Simulation summary

1. B-substituted wurtzite Ga0.75Sc0.25N (12.5% cation-site substitution), 0 GPa, Ga30Sc12B6N48 quasirandom supercell, single configuration: HSE06 (remark: the same calculation in r2SCAN+rVV10 missed its lab check) ε∞,⊥ 5.39, high-frequency relative permittivity ε∞ along c 5.51
2. wurtzite Al0.75Sc0.25N:Hf with 6.25% cation-site substitution and 2.08% of cation sites vacant for charge compensation, 0 GPa, Al32Sc12Hf3N48 quasirandom supercell, single configuration: r2SCAN+rVV10 (remark: this method missed its lab check) ε∞,⊥ 4.99, high-frequency relative permittivity ε∞ along c 5.28
3. wurtzite AlN with Mg on 8.33% of the cation sites and Ti on 8.33% of the cation sites, (0001) film at -1% biaxial strain, one quasi-random Al40Mg4Ti4N48 cell: PBEsol (remark: the same calculation in r2SCAN+rVV10 missed its lab check) ε∞,⊥ 4.96, high-frequency relative permittivity ε∞ along c 5.36
4. Gd-substituted wurtzite GaN (33.3% cation-site substitution), 0 GPa, Ga32Gd16N48 quasirandom supercell, single configuration: r2SCAN (remark: the same calculation in r2SCAN+rVV10 missed its lab check) ε∞,⊥ 6.23, high-frequency relative permittivity ε∞ along c 6.26